DFT results

## PbMgS2 (P3m1)
DFT-r2SCAN results
V/N: 28.2 Å3/atom